DFT results

low-cristobalite SiO₂(101) (single-silanol coverage: 4.9 nm⁻²), band of the Si-O stretch of OH bonded to Si (mixed with the motion of the slab's own bonds; bend of OH bonded to Si; the higher in wavenumber of 2 such; 6 modes per cell) at the reacting site after the step O-SiMe3* + BCl3 → O-BCl2* + SiMe3Cl (earlier: SiMe3(NMe2) binds at O-H and loses NMe2 as HNMe2), 1.6 nm² cell by rev-vdW-DF2 (remark: the product may have lower forms) → average length of the stretching bonds 1.636 Å